DFT results

Calculations on an O atom (bonded to 1 In, 1 Ga and 1 Zn; 3.03 Å from the defect) at an O vacancy (charge 0; the missing O was bonded to 1 In, 1 Ga and 1 Zn; nearest metals Zn at 1.4 Å, Ga at 1.7 Å, In at 1.9 Å, Zn at 2.8 Å and Zn at 3.4 Å) in low-density non-crystalline InGaZnO$_{4}$ (mass density 5.53 g/cm³) with r2SCAN (remark: such values missed their lab check; a learned potential made the glass) yield a ¹⁷O NMR quadrupolar coupling parameter C_Q of 4.19 MHz and an EFG asymmetry parameter η of 0.78.